First-principles data

formula	system	method	remark	result
gaseous RuMeCl3⁻	doublet, anion of: trichloro(methyl)ruthenium	r2SCAN-D4//ωB97X-D3(BJ)	a ground state's spin is unsure	E_elec(S = 3/2) − E_elec(S = 1/2) -0.11 eV
face-centred cubic copper (111) with 12.4 × 10¹⁸ oxygen atoms per m², deposited randomly and annealed	mean of 2 samples, 89 Å² surface cell	r2SCAN + Boltzmann transport	this method missed its lab check; some of the deposited atoms didn't stay	fraction of drift momentum lost in surface scattering, 1 - p (0 if specular) 0.741; resistivity size-effect coefficient per surface, Δρ × t, thick-film limit 8.64 μΩ cm nm
gas-phase dissociative electron attachment e⁻ + HfCl3(SMe) → HfCl3⁻ + SMe	-	PBE0-D3(BJ)//ωB97X-D3(BJ)	not checked against measurements	thermodynamic threshold (T = 0 K) 2.62 eV
gaseous NiF2	name: nickel difluoride	ωB97M-V//ωB97X-D3(BJ)	-	Ni 3d weight in the hole orbital created by vertical ionization 63 %; Ni 4s weight in the hole orbital created by vertical ionization 20 %; F 2p weight in the hole orbital created by vertical ionization 16 %; root-mean-square radius of the orbital emptied on vertical ionisation 1.1 angstrom
alpha-aluminum oxide	substitutional N on the O site, charge +3	DFT-r2SCAN	such values missed their lab check	defect-induced change in the 1s binding energy of one oxygen atom 2.8 Å from the center of the defect (initial-state model, relative to the perfect crystal) 1.59 eV; O 1s binding energy shift from the defect-free crystal in the initial-state approximation, for one atom 2.9 Å from the defect centre (lower value of 2 site types at this distance) 1.18 eV; initial-state O 1s core-level binding energy shift relative to the pristine crystal for an atom 2.9 Å from the defect center (higher value of 2 inequivalent site types at that distance) 1.27 eV; defect-induced change in the 1s binding energy of one oxygen atom 3.2 Å from the center of the defect (initial-state model, relative to the perfect crystal) 1.16 eV
zinc-blende Ge0.5Si0.5	substitutional La on the Ge site, ordered model, charge -1, La relaxed off the site, like an interstitial beside a vacancy	DFT-PBEsol	from a small supercell, whose images affect the defect strongly; rough, as an atom is too loosely held to be harmonic	smallest eigenvalue of the on-site force-constant matrix of La 4.6 eV/Å²; intermediate principal value of the onsite force-constant tensor Φ_ii of the lanthanum atom 4.9 eV/Å²; on-site IFC of La (stiffest axis) 13.1 eV/Å²
amorphous indium gallium zinc oxide with an atomic ratio of In:Ga:Zn = 5:1:3	H atom (neighbours In at 1.89 Å (which has 5 O), In at 2.16 Å (5 O); nearest O at 2.76 and 2.83 Å; H at 1.79 Å) at an O vacancy holding two H (charge +2; as one H on metal and a hydroxyl; the missing O was bonded to 3 In and 1 Zn; nearest metals In at 2.0 Å, In at 2.5 Å, In at 2.6 Å, Zn at 2.6 Å and In at 3.6 Å)	LAK on r2SCAN geometries	such values missed their lab check, which had only other elements; a learned potential made the glass	²H QCC (C_Q) 0.046 MHz; asymmetry parameter of the nuclear quadrupole interaction 0.19
bare β-Si3N4(0001)	N atom (bonded to 2 H and C, and to Si of the surface) of intact adsorbed aniline, coverage 0.67 per nm²	HSE06 ΔSCF on r2SCAN+rVV10 geometries	its lab check passed, but had no case like this; the surface is metastable, as it has a lower form	N 1s core-level binding energy (CLBE, from the surface's pre-adsorption vacuum level, aligned to one measured peak) 407.37 eV; ΔE_B(N 1s) relative to the substrate line 4.71 eV